Relaxed structures from a DFT study of interstitial O near the interface of amorphous Al2O3 on amorphous InGa3Zn2O8

They can include metastable forms and reference structures, such as a clean host or a free molecule. Learned potentials proposed many of the starting structures, and made any amorphous part.

A periodic cell (Al52Ga30In10O159Zn20, charge +2), relaxed in r2SCAN:
271
Lattice="11 0 0 0 11 0 0 0 25.3497" pbc="T T T"
O 7.857 9.387 0.19
Ga 8.316 3.948 0.259
O 0.278 9.925 0.281
In 2.499 3.913 0.43
Zn 7.517 0.322 0.646
O 5.565 7.195 0.594
Zn 3.582 0.704 0.694
Ga 5.524 5.247 0.932
Ga 9.577 9.114 0.914
Ga 3.455 7.364 0.953
O 3.672 5.485 1.124
O 8.947 5.52 1.083
O 5.806 3.219 1.18
In 10.998 6.223 1.245
O 1.533 7.753 1.16
O 8.973 2.872 1.612
O 2.988 2.314 1.683
Zn 10.918 2.894 1.713
O 3.282 10.12 1.723
O 0.355 1.016 1.767
Zn 1.435 9.704 1.911
O 8.989 10.572 2.118
O 6.278 0.375 2.161
O 0.788 4.49 2.314
O 9.876 7.821 2.311
Ga 6.044 2.117 2.599
O 6.018 5.544 2.749
Zn 8.304 6.43 2.727
O 3.962 7.833 2.73
O 7.254 8.036 3.004
Ga 10.29 0.389 3.161
Zn 8.686 3.701 3.292
Ga 5.639 7.315 3.317
Ga 3.865 9.904 3.436
In 7.305 10.041 3.445
Ga 2.824 2.032 3.468
O 0.386 9.855 3.626
O 4.654 2.577 3.844
O 0.944 6.748 3.829
O 7.277 2.471 3.937
Zn 4.785 4.614 3.869
Ga 10.701 8.095 3.96
O 2.865 0.364 4.143
Ga 1.271 4.849 4.068
Zn 2.796 7.158 4.226
O 10.023 1.89 4.268
O 8.725 5.288 4.279
O 5.439 9.79 4.378
O 1.755 2.986 4.582
O 3.122 5.252 4.645
O 8.672 10.701 4.929
O 2.978 8.91 4.986
O 5.229 7.239 5.144
Ga 8.341 1.554 5.199
Zn 1.632 10.328 5.165
Ga 5.519 2.507 5.531
O 5.924 4.315 5.588
O 10.043 8.025 5.644
O 0.547 4.768 5.825
Zn 10.715 2.977 5.851
Ga 4.626 8.846 5.934
O 6.683 1.208 6.112
In 7.833 5.048 6.197
Zn 4.813 5.886 6.386
O 8.775 2.919 6.478
In 2.465 3.889 6.506
Zn 10.795 6.395 6.634
O 4.079 2.455 6.712
In 9.173 9.594 6.707
O 0.724 10.255 6.818
O 4.56 10.442 6.957
O 7.137 9.206 7.269
Ga 6.332 10.837 7.299
O 0.968 2.531 7.444
O 9.208 5.796 7.494
O 6.325 6.039 7.646
O 1.332 7.098 7.608
O 3.665 5.104 7.726
O 4.209 8.052 7.736
Zn 1.478 0.685 7.809
O 8.956 0.31 8.023
Ga 0.944 8.794 8.008
Ga 4.463 1.906 8.415
In 8.052 2.212 8.444
O 10.145 8.931 8.55
Ga 3.878 9.78 8.621
O 6.131 1.12 8.687
Zn 2.914 6.685 8.747
O 3.171 0.701 8.844
In 6.16 7.847 8.769
Ga 5.452 4.838 8.898
O 7.125 3.987 9.048
Ga 0.378 2.781 9.216
Zn 8.782 5.111 9.218
O 2.143 9.434 9.243
O 9.648 3.234 9.542
O 4.502 3.294 9.618
O 0.315 0.887 9.685
O 5.37 9.639 9.746
Ga 9.661 10.935 9.746
O 1.559 4.097 9.793
O 4.816 6.293 9.942
Ga 9.461 7.943 9.941
O 7.734 7.4 10.009
O 9.958 6.248 10.448
Zn 2.134 0.126 10.468
Zn 6.307 0.208 10.524
O 8.222 0.982 10.499
Ga 3.066 3.457 10.731
O 2.062 6.955 10.665
O 9.782 9.495 11.015
In 0.684 5.449 11.203
O 2.285 1.911 11.315
In 9.052 2.581 11.639
Zn 7.898 6.286 11.686
Ga 4.476 6.336 11.763
O 2.796 9.993 11.903
O 3.548 4.676 12.03
Ga 2.182 8.259 11.959
O 5.409 0.784 12.133
O 10.907 3.563 12.082
O 8.144 4.424 12.135
O 6.128 6.802 12.428
Ga 0.88 1.893 12.482
O 10.285 1.024 12.755
Ga 9.857 9.119 12.838
O 3.578 7.476 12.951
O 8.527 7.817 13.002
O 0.618 8.354 13.04
Zn 4.475 10.229 13.118
O 0.655 5.674 13.304
O 2.104 0.268 13.449
Ga 6.167 1.808 13.414
O 3.205 0.88 13.648
O 8.026 2.076 13.629
Ga 6.782 8.079 13.601
O 5.958 3.611 13.689
Zn 4.077 4.085 13.747
Al 7.783 4.071 13.825
Al 0.128 4.122 13.923
O 6.334 9.879 13.862
O 1.305 2.775 13.99
Al 0.726 7.088 14.306
O 9.684 10.021 14.436
Ga 9.438 0.932 14.549
O 9.486 4.053 14.614
O 3.49 9.341 14.739
O 7.464 5.585 14.797
Al 3.802 7.556 14.883
O 4.19 5.694 15.015
O 5.524 1.314 15.147
O 5.777 7.557 15.144
O 2.127 6.865 15.293
O 10.348 7.248 15.355
Al 6.402 10.776 15.416
O 3.289 3.407 15.485
Al 2.285 10.299 15.543
Al 5.854 5.739 15.647
Al 8.796 6.43 15.706
Al 1.461 2.527 15.755
O 0.841 4.327 15.777
Al 2.551 5.137 15.812
O 8.029 0.301 15.912
O 10.523 1.914 15.853
Al 9.955 8.969 15.911
O 2.275 0.982 15.993
O 0.711 9.585 16.036
Al 4.791 2.666 16.149
O 8.283 8.167 16.075
Al 9.754 3.52 16.384
O 5.814 4.089 16.493
O 5.708 9.717 16.615
Al 6.641 8.156 16.746
O 8.988 5.149 16.949
O 8.099 2.824 16.963
O 4.021 7.657 17.057
O 6.688 6.327 17.213
Al 7.324 4.378 17.388
O 2.876 10.154 17.362
Al 7.997 1.151 17.478
O 4.362 1.902 17.647
O 2.611 5.248 17.569
Al 4.335 9.274 17.612
O 1.591 2.582 17.722
Al 1.09 9.577 17.794
Al 2.709 1.061 17.878
Al 2.842 6.896 18.125
O 10.244 9.111 18.126
O 10.381 3.469 18.169
Al 1.236 4.324 18.335
O 1.451 7.952 18.296
O 6.597 0.544 18.365
O 9.453 0.813 18.433
O 0.998 0.211 18.528
Al 10.989 1.804 18.494
O 6.889 8.483 18.499
O 0.182 5.736 18.555
Al 9.532 5.044 18.935
Al 7.301 6.771 18.957
Al 10.785 7.419 18.988
O 7.569 4.729 19.107
O 9.044 6.841 19.094
Al 5.208 1.495 19.2
Al 9.553 10.286 19.346
O 4.651 9.328 19.384
Al 6.478 9.954 19.549
O 3.409 0.872 19.608
O 3.524 6.754 19.739
O 1.933 4.25 20.057
O 6.016 6.376 20.114
O 0.554 1.906 20.201
O 6.057 2.793 20.167
O 8.091 10.211 20.252
Al 1.097 0.171 20.449
Al 6.206 4.605 20.533
Al 4.934 7.753 20.55
O 2.173 9.735 20.55
O 5.644 0.343 20.598
O 9.885 4.705 20.659
O 0.226 7.474 20.706
O 10.563 10.324 20.748
Al 3.856 10.463 20.701
Al 3.016 5.464 20.819
Al 1.372 3.022 21.233
O 6.309 8.782 21.195
O 4.435 4.539 21.347
Al 1.775 8.171 21.517
Al 6.665 1.662 21.554
Al 0.135 5.807 21.563
O 3.704 8.286 21.794
O 8.345 2.359 21.942
O 1.906 6.278 21.921
Al 7.676 9.64 21.89
O 7.261 4.863 22.014
Al 8.932 4.212 22.084
O 1.082 0.442 22.243
O 2.753 2.45 22.234
O 0.51 3.996 22.392
O 3.942 10.937 22.502
Al 10.695 10.231 22.58
O 7.05 0.126 22.736
Al 4.205 3.367 22.655
O 9.157 9.086 22.705
O 5.686 2.428 22.847
O 9.851 5.978 22.812
O 0.887 8.869 23.017
Al 2.532 0.848 23.055
O 5.078 6.434 23.22
Al 6.633 5.785 23.397
Al 4.268 7.931 23.42
Al 9.328 7.483 23.53
Al 5.418 10.841 23.517
Al 8.771 1.761 23.569
O 10.063 0.567 23.893
O 9.325 3.61 23.911
O 7.63 7.155 23.947
O 5.5 9.136 24.002
Al 0.096 4.003 24.072
O 4.095 3.497 24.415
O 2.958 8.047 24.582
O 2.145 0.581 24.708
Al 5.745 2.591 24.758
O 6.691 4.629 24.793
Al 1.126 8.43 24.767
O 5.169 0.858 24.928
O 7.569 1.953 24.864
O 0.96 5.211 24.984
O 10.338 7.736 24.967
Al 6.652 8.222 25.014
O 0.574 2.641 25.097
Al 0.452 0.782 25.263

A periodic cell (Al52Ga30In10O159Zn20, charge +2, net moment 2 μB), relaxed in r2SCAN:
271
Lattice="11 0 0 0 11 0 0 0 25.3497" pbc="T T T"
O 7.849 9.379 0.2
Ga 8.313 3.964 0.263
O 0.272 9.918 0.288
In 2.496 3.912 0.431
O 5.548 7.194 0.598
Zn 7.528 0.314 0.675
Zn 3.574 0.702 0.716
Ga 5.518 5.25 0.939
Ga 9.57 9.108 0.925
Ga 3.443 7.363 0.971
O 3.664 5.482 1.136
O 8.935 5.529 1.103
O 5.799 3.225 1.181
O 1.524 7.75 1.178
In 10.995 6.216 1.282
O 8.984 2.879 1.596
O 2.982 2.321 1.692
Zn 10.931 2.882 1.733
O 3.282 10.112 1.731
O 0.354 1.005 1.769
Zn 1.431 9.712 1.922
O 8.981 10.565 2.13
O 6.284 0.383 2.188
O 9.879 7.828 2.331
O 0.773 4.483 2.356
Ga 6.058 2.131 2.601
Zn 8.299 6.47 2.738
O 6.006 5.557 2.759
O 3.935 7.832 2.754
O 7.227 8.055 3.017
Ga 10.295 0.372 3.17
Zn 8.712 3.751 3.259
Ga 5.617 7.325 3.334
Ga 2.833 2.041 3.476
Ga 3.839 9.899 3.455
In 7.295 10.051 3.49
O 0.408 9.868 3.641
O 4.663 2.588 3.844
O 7.306 2.523 3.906
Zn 4.761 4.622 3.857
O 0.934 6.731 3.869
Ga 10.72 8.114 3.976
O 2.866 0.375 4.144
Ga 1.265 4.833 4.115
O 10.058 1.899 4.244
O 8.744 5.32 4.271
Zn 2.78 7.163 4.281
O 5.414 9.804 4.411
O 1.768 2.966 4.614
O 3.118 5.244 4.671
O 8.703 10.733 4.93
O 2.926 8.941 5.012
Ga 8.362 1.59 5.148
O 5.173 7.265 5.153
Zn 1.626 10.442 5.237
Ga 5.525 2.528 5.527
O 5.946 4.327 5.578
O 10.059 8.06 5.649
Zn 10.809 2.851 5.878
O 0.551 4.706 5.88
O 6.691 1.209 6.04
Ga 4.564 8.873 5.956
In 7.86 5.057 6.179
Zn 4.824 5.869 6.359
O 8.816 2.907 6.455
In 2.466 3.848 6.561
Zn 10.81 6.399 6.597
O 4.111 2.459 6.735
In 9.287 9.699 6.74
O 0.667 10.353 6.845
O 4.524 10.486 6.986
Ga 6.307 10.861 7.235
O 7.217 9.297 7.275
O 1.044 2.397 7.518
O 9.23 5.812 7.47
O 1.439 7.076 7.456
O 6.351 6.084 7.604
O 3.704 5.098 7.731
O 4.237 8.096 7.757
Ga 0.985 8.759 7.845
O 9.156 0.365 8.147
Zn 1.481 0.478 8.36
Ga 4.546 1.96 8.43
In 8.102 2.235 8.395
O 10.213 8.763 8.433
O 6.216 1.155 8.628
Zn 2.962 6.715 8.684
In 6.214 7.899 8.705
Ga 3.888 9.825 8.677
Ga 5.494 4.896 8.876
O 7.145 4.016 8.992
O 2.089 9.592 9.042
O 3.383 0.757 9.139
Ga 0.363 2.865 9.178
Zn 8.776 5.164 9.187
O 9.633 3.318 9.499
O 4.572 3.357 9.634
O 5.443 9.665 9.724
O 1.577 4.156 9.768
Ga 9.715 0.103 9.921
O 4.86 6.348 9.925
Ga 9.483 7.963 9.857
O 0.317 1.134 10.027
O 7.755 7.428 9.972
Zn 6.416 0.187 10.463
O 8.188 1.053 10.533
O 9.946 6.286 10.475
O 2.079 7.029 10.576
Ga 3.113 3.623 10.687
O 9.791 9.522 10.955
Zn 3.556 0.61 11.093
In 0.708 5.524 11.164
O 2.527 2.131 11.566
In 8.986 2.692 11.592
Zn 7.924 6.327 11.641
Ga 4.524 6.416 11.745
O 3.24 9.847 11.748
Ga 2.251 8.307 11.873
O 5.342 0.828 12.006
O 10.891 3.621 11.98
O 3.549 4.822 12.007
O 8.072 4.468 12.131
Ga 0.797 1.943 12.213
O 6.162 6.852 12.414
O 10.15 1.143 12.666
Ga 9.873 9.086 12.753
O 1.488 10.938 12.798
O 0.649 8.308 12.937
O 3.596 7.512 12.98
O 8.548 7.813 12.982
Zn 4.483 9.816 13.195
O 0.709 5.612 13.265
Ga 6.069 1.814 13.353
O 7.919 2.093 13.616
Ga 6.825 8.055 13.633
O 5.884 3.618 13.658
Zn 4.024 4.138 13.702
Al 7.724 4.058 13.812
O 6.316 9.864 13.849
O 1.193 2.627 13.892
Al 0.117 4.059 13.856
O 1.179 10.782 13.978
Al 0.738 7.046 14.222
O 9.678 10.031 14.33
Ga 9.386 0.971 14.468
O 9.461 4.034 14.557
O 7.433 5.58 14.778
O 3.398 9.32 14.806
O 4.162 5.686 15.046
Al 3.757 7.524 14.961
O 5.423 1.281 15.074
O 5.767 7.553 15.149
O 10.323 7.233 15.224
O 2.078 6.829 15.288
O 3.241 3.384 15.409
Al 6.351 10.785 15.404
Al 2.2 10.255 15.649
Al 1.416 2.452 15.662
O 0.804 4.259 15.699
Al 5.833 5.726 15.655
Al 8.8 6.391 15.662
O 10.479 1.876 15.814
Al 2.495 5.091 15.793
Al 9.931 8.948 15.758
O 7.992 0.284 15.867
O 2.302 0.956 15.967
O 8.29 8.151 16.043
Al 4.739 2.652 16.108
O 0.607 9.551 16.147
Al 9.754 3.501 16.346
O 5.8 4.06 16.467
O 5.674 9.7 16.599
Al 6.647 8.153 16.742
O 8.094 2.796 16.931
O 8.98 5.128 16.912
O 3.97 7.639 17.032
O 6.673 6.317 17.207
Al 7.317 4.342 17.369
O 2.822 10.123 17.407
Al 7.994 1.121 17.453
O 2.566 5.21 17.547
O 4.348 1.897 17.625
Al 4.301 9.253 17.613
O 1.559 2.552 17.698
Al 2.689 1.056 17.878
Al 1.016 9.536 17.905
Al 2.813 6.854 18.124
O 10.359 3.447 18.154
O 6.585 0.525 18.344
O 1.435 7.901 18.326
O 10.251 9.074 18.337
O 9.434 0.789 18.434
Al 1.217 4.286 18.355
Al 10.97 1.785 18.503
O 6.891 8.473 18.49
O 0.974 0.207 18.56
O 0.164 5.702 18.585
Al 7.286 6.749 18.949
Al 9.515 5.005 18.953
Al 10.754 7.391 19.041
O 7.556 4.689 19.087
O 9.02 6.79 19.107
Al 5.199 1.479 19.185
O 4.635 9.299 19.378
Al 9.528 10.294 19.415
O 3.407 0.861 19.594
Al 6.461 9.935 19.555
O 3.527 6.718 19.724
O 1.936 4.224 20.061
O 6.008 6.353 20.105
O 0.536 1.914 20.213
O 6.046 2.769 20.167
O 8.054 10.219 20.283
Al 1.068 0.179 20.484
Al 6.195 4.581 20.529
O 5.624 0.321 20.586
Al 4.921 7.726 20.555
O 2.138 9.731 20.554
O 9.873 4.672 20.679
Al 3.836 10.45 20.698
Al 3.01 5.447 20.822
O 0.196 7.452 20.754
O 10.522 10.375 20.819
O 6.295 8.755 21.193
Al 1.369 3.013 21.253
O 4.432 4.524 21.346
Al 1.751 8.162 21.537
Al 6.65 1.636 21.558
Al 0.126 5.783 21.593
O 3.683 8.277 21.789
O 1.905 6.264 21.923
Al 7.651 9.619 21.912
O 8.328 2.341 21.957
O 7.245 4.851 22.014
Al 8.909 4.19 22.096
O 2.755 2.442 22.242
O 1.08 0.452 22.273
O 0.523 3.999 22.412
O 3.931 10.924 22.502
Al 10.678 10.238 22.624
O 7.022 0.109 22.743
Al 4.205 3.359 22.66
O 9.138 9.076 22.727
O 9.836 5.958 22.835
O 5.678 2.414 22.852
O 0.876 8.869 23.036
Al 2.536 0.845 23.074
O 5.066 6.431 23.205
Al 6.62 5.781 23.394
Al 4.25 7.923 23.422
Al 9.317 7.472 23.547
Al 5.399 10.832 23.531
Al 8.759 1.754 23.587
O 10.051 0.563 23.917
O 9.317 3.596 23.918
O 7.614 7.149 23.952
O 5.485 9.126 24.006
Al 0.086 4.001 24.088
O 4.093 3.499 24.418
O 2.945 8.032 24.591
O 2.145 0.575 24.725
Al 5.738 2.58 24.765
O 6.688 4.633 24.795
Al 1.114 8.42 24.785
O 5.148 0.854 24.936
O 7.553 1.936 24.875
O 0.945 5.208 25.01
O 10.328 7.726 24.982
Al 6.64 8.219 25.023
O 0.578 2.638 25.104
Al 0.451 0.779 25.275

A periodic cell (Al52Ga30In10O159Zn20), relaxed in r2SCAN:
271
Lattice="11 0 0 0 11 0 0 0 25.3497" pbc="T T T"
O 7.843 9.361 0.198
Ga 8.318 3.97 0.284
O 0.257 9.909 0.283
In 2.49 3.902 0.45
O 5.554 7.202 0.637
Zn 7.541 0.299 0.684
Zn 3.56 0.683 0.708
Ga 9.56 9.088 0.935
Ga 5.508 5.248 0.957
Ga 3.434 7.372 0.973
O 3.655 5.488 1.117
O 8.942 5.533 1.113
O 5.78 3.201 1.196
O 1.513 7.747 1.167
In 0.002 6.206 1.295
O 8.986 2.871 1.599
O 2.973 2.298 1.7
O 3.267 10.088 1.716
O 0.325 0.973 1.785
Zn 10.933 2.855 1.753
Zn 1.406 9.734 1.925
O 8.969 10.549 2.123
O 6.275 0.355 2.176
O 9.881 7.811 2.342
O 0.79 4.459 2.352
Ga 6.053 2.101 2.615
O 5.986 5.545 2.778
Zn 8.298 6.434 2.77
O 3.922 7.824 2.761
O 7.235 8.028 3.059
Ga 10.255 0.352 3.216
Zn 8.748 3.668 3.315
Ga 5.607 7.32 3.355
Ga 3.814 9.855 3.448
Ga 2.837 2.02 3.491
In 7.282 10.037 3.506
O 0.401 9.854 3.646
O 0.96 6.711 3.846
O 4.668 2.533 3.873
O 7.312 2.458 3.909
Zn 4.801 4.566 3.909
Ga 10.744 8.09 3.983
O 2.845 0.341 4.123
Ga 1.287 4.807 4.117
O 10.035 1.923 4.258
O 8.726 5.27 4.284
Zn 2.804 7.139 4.33
O 5.396 9.766 4.382
O 1.771 2.946 4.622
O 3.131 5.215 4.66
O 8.768 10.72 4.875
O 2.926 8.929 5.039
Ga 8.332 1.549 5.2
O 5.128 7.254 5.164
Zn 1.627 10.429 5.257
Ga 5.507 2.429 5.584
O 5.946 4.242 5.606
O 10.098 8.035 5.659
Zn 10.785 2.855 5.93
O 0.555 4.701 5.872
Ga 4.582 8.901 5.988
O 6.677 1.093 6.051
In 7.854 5.018 6.21
Zn 4.823 5.834 6.357
O 8.795 2.884 6.479
In 2.449 3.833 6.602
Zn 10.826 6.376 6.643
In 9.273 9.666 6.728
O 4.074 2.429 6.761
O 0.642 10.358 6.845
O 4.533 10.499 7.01
O 7.212 9.222 7.14
Ga 6.325 10.805 7.428
O 1.029 2.417 7.549
O 9.243 5.772 7.471
O 1.446 7.071 7.505
O 6.355 6.053 7.57
O 3.694 5.101 7.721
O 4.269 8.113 7.79
Ga 0.971 8.763 7.845
O 9.022 0.32 8.128
Zn 1.491 0.468 8.392
O 10.2 8.772 8.445
Ga 4.513 1.967 8.475
In 8.115 2.286 8.459
O 6.223 1.275 8.629
Zn 3.016 6.742 8.695
In 6.277 7.865 8.667
Ga 3.919 9.833 8.751
Ga 5.513 4.905 8.919
O 2.091 9.579 9.026
O 7.178 4.076 9.053
O 3.388 0.737 9.187
Ga 0.397 2.871 9.262
Zn 8.83 5.228 9.253
O 5.715 9.812 9.433
O 9.665 3.356 9.514
O 4.566 3.387 9.647
O 1.635 4.168 9.769
Ga 9.676 0.093 9.883
O 4.88 6.385 9.897
O 7.829 7.261 9.915
Ga 9.533 7.942 9.904
O 0.285 1.082 9.953
O 10.165 6.311 10.408
Zn 6.416 0.311 10.494
O 8.222 1.132 10.521
Ga 3.129 3.591 10.747
O 2.334 7.087 10.751
O 9.712 9.532 10.948
Zn 3.462 0.513 11.221
In 0.864 5.545 11.222
O 3.651 9.623 11.387
O 2.537 2.112 11.597
In 9.066 2.739 11.623
Zn 7.683 6.344 11.674
Ga 4.216 6.631 11.671
O 5.342 0.988 11.937
Ga 2.177 8.627 11.913
O 10.992 3.558 11.977
O 3.476 4.891 12.005
O 8.091 4.526 12.135
O 5.942 7 12.35
Ga 0.874 1.651 12.372
O 1.368 10.753 12.413
O 10.08 1.169 12.731
Ga 9.85 9.111 12.757
O 8.434 7.875 12.935
O 0.56 8.226 12.87
O 3.439 7.664 13.148
Ga 6.04 1.873 13.345
O 0.813 5.548 13.316
Zn 4.294 9.76 13.265
O 2.27 10.484 13.549
O 7.882 2.152 13.63
Ga 6.71 8.14 13.579
O 5.869 3.682 13.661
Zn 4.036 4.238 13.686
Al 0.139 3.99 13.8
Al 7.729 4.068 13.809
O 6.21 9.932 13.826
O 1.186 2.552 13.95
Al 0.774 7.03 14.199
O 9.66 10.039 14.335
Ga 9.347 0.984 14.49
O 9.486 4.041 14.531
O 7.439 5.58 14.78
Al 3.731 7.531 15.045
O 5.4 1.332 15.072
O 4.153 5.716 15.07
O 10.323 7.233 15.155
O 5.804 7.569 15.167
O 3.58 9.325 15.183
O 3.227 3.417 15.404
O 2.041 6.831 15.369
Al 2.143 10.336 15.386
Al 6.311 10.821 15.379
Al 8.81 6.408 15.633
Al 1.392 2.445 15.704
O 0.774 4.231 15.745
Al 5.837 5.752 15.652
Al 9.951 8.943 15.727
O 7.958 0.332 15.839
Al 2.468 5.086 15.809
O 10.455 1.875 15.861
O 2.267 0.959 15.991
O 0.628 9.578 16.047
Al 4.72 2.691 16.103
O 8.333 8.151 16.07
Al 9.791 3.541 16.328
O 5.792 4.087 16.479
O 5.762 9.732 16.639
Al 6.689 8.171 16.748
O 8.104 2.843 16.92
O 9.007 5.161 16.902
O 4.012 7.59 17.075
O 6.699 6.322 17.211
Al 7.984 1.167 17.426
Al 7.327 4.384 17.352
Al 4.247 9.286 17.431
O 2.787 10.177 17.483
O 4.329 1.918 17.616
O 2.564 5.2 17.567
O 1.549 2.549 17.725
Al 1.052 9.57 17.81
Al 2.674 1.036 17.859
Al 2.799 6.859 18.118
O 10.357 3.469 18.17
O 6.583 0.583 18.337
O 1.428 7.925 18.283
O 10.257 9.089 18.268
O 9.404 0.812 18.428
Al 1.211 4.283 18.361
Al 10.949 1.794 18.496
O 6.931 8.473 18.5
O 0.914 0.205 18.567
O 0.179 5.718 18.598
Al 9.524 5.023 18.945
Al 7.298 6.757 18.95
Al 10.768 7.42 19.01
O 7.562 4.709 19.086
O 9.035 6.804 19.121
Al 5.183 1.512 19.166
O 4.634 9.32 19.306
Al 9.53 10.297 19.369
Al 6.445 9.959 19.49
O 3.381 0.907 19.603
O 3.493 6.722 19.727
O 1.924 4.225 20.079
O 5.993 6.367 20.094
O 0.508 1.914 20.219
O 6.028 2.794 20.172
O 8.045 10.223 20.244
Al 1.051 0.172 20.461
Al 6.188 4.602 20.525
Al 4.897 7.765 20.48
O 5.613 0.342 20.561
O 2.148 9.74 20.567
Al 3.837 10.477 20.64
O 9.867 4.681 20.677
O 0.21 7.466 20.732
Al 2.995 5.454 20.831
O 10.507 10.357 20.799
O 6.264 8.771 21.178
Al 1.353 3.004 21.255
O 4.421 4.541 21.366
Al 6.632 1.647 21.547
Al 1.755 8.166 21.526
Al 0.113 5.796 21.575
O 3.68 8.232 21.78
O 1.883 6.258 21.937
Al 7.635 9.627 21.866
O 8.315 2.351 21.96
O 7.237 4.859 22.019
Al 8.908 4.2 22.096
O 1.059 0.446 22.262
O 2.741 2.439 22.254
O 0.494 3.981 22.418
O 3.924 10.914 22.477
Al 10.663 10.232 22.602
O 7.006 0.109 22.72
Al 4.191 3.361 22.668
O 9.113 9.075 22.709
O 9.823 5.97 22.82
O 5.67 2.421 22.855
O 0.861 8.865 23.029
Al 2.524 0.825 23.057
O 5.046 6.395 23.296
Al 6.612 5.765 23.415
Al 4.242 7.902 23.412
Al 9.301 7.478 23.54
Al 5.387 10.815 23.51
Al 8.742 1.753 23.587
O 10.034 0.559 23.911
O 9.304 3.599 23.93
O 7.605 7.137 23.957
O 5.475 9.111 23.998
Al 0.08 3.979 24.096
O 4.083 3.482 24.431
O 2.938 8.037 24.585
O 2.128 0.561 24.714
Al 5.726 2.56 24.775
O 6.69 4.624 24.823
Al 1.103 8.417 24.78
O 5.126 0.836 24.918
O 7.538 1.914 24.878
O 0.935 5.189 25.016
O 10.316 7.72 24.977
Al 6.627 8.209 25.022
O 0.564 2.618 25.116
Al 0.433 0.764 25.277
